3R beta-CuCNS; r2SCAN; median energy of the optical transitions: 5.536 eV
Sr2Ca2AsBiO [I4mm], -1.5% equibiaxial strain in (110); HSE06; calculated band gap: 1.50 eV
orthorhombic dinickel silicide, +1% [010] uniaxial strain; r²SCAN+rVV10; density of states within about 0.4 eV of the Fermi level: 0.399 states/eV per atom; energy relative to the unstrained cell: 0.885 meV/atom; uniaxial stress, positive in tension: 2.556 GPa
Si [C2/m], +3.6% biaxial strain in the (010) plane, other dimensions held; PBEsol; hole mass (harmonic mean over directions): 0.243 m_e; energy relative to the unstrained cell: 33.15 meV/atom; mean in-plane stress, positive in tension: 6.573 GPa; vs measured: unstrained Si (Fd-3m): hole mass = 0.52 m_e (density-of-states, heavy and light bands, split-off band excluded)
MgPb3SnS5 [R3m]; PBEsol; formation energy: -0.68 eV/atom
FeMnCo2Pt8 [P-31m]; r2SCAN; volume: 14.4 Å³/atom
LaPdAs [P-6m2]; SOGGA; density of states within about 0.2 eV of the Fermi level: 0.321 states/eV per atom; mean Fermi velocity: 3.532 10⁵ m/s; shear modulus (Hill average): 45.56 GPa; Young's modulus (Hill average): 119.5 GPa; elastic constant C11: 202.4 GPa; elastic constant C12: 111.8 GPa
HfZr2Ni4Ge2Si2 [Immm]; PET-OMat-S (machine-learned potential) (remark: without LO-TO splitting); highest zone-center phonon frequency: 393 cm-1
Sr2IrH5 [I4mm]; RPA@r²SCAN; formation energy: -0.62 eV/atom
SnPt2Se6 [C2/m]; r²SCAN+rVV10; density: 7.697 g/cm³; mean distance to the nearest neighbour: 2.532 Å; lattice constant a: 11.87 Å; lattice constant b: 3.751 Å; lattice constant c: 10.39 Å; β of the conventional cell: 113.6 °
CdHg3Zn4Se8 [P3m1], -0.8% equibiaxial strain in (10-10); Stillinger-Weber (force field); volume: 25.0 Å³/atom
Ni2CuSe6 [C2/m]; HSE12; density of states within about 0.2 eV of the Fermi level: 0.374 states/eV per atom
Ni5AgSe [P4/mmm]; r2SCAN; density: 8.994 g/cm³; mean distance to the nearest neighbour: 2.412 Å; lattice constant a: 3.651 Å; lattice constant c: 6.653 Å; mean distance from the Ni site to its first shell of neighbours: 2.583 Å
NaAg2AlH6 [Fm-3m]; MS-B86bl; formation energy: 0.45 eV/atom
NbPdSi [Pnma], +2% equibiaxial strain in (001); HSE06; calculated band gap: 0.00 eV
Ti2Nb2MoNi [P4mm]; HISS; density of states within about 0.2 eV of the Fermi level: 0.764 states/eV per atom